r²SCAN run on monoclinic Ca₃MgPAsI₂ (Pm, No. 6) finished: average electronic part of the relative permittivity = 5.555, polarization-averaged long-wavelength refractive index = 2.357
PBEsol run on trigonal HfPb₂O₆ (P3̄1m, No. 162) (remark: doubtful) finished: average electronic part of the relative permittivity = 6.471, polarization-averaged long-wavelength refractive index = 2.544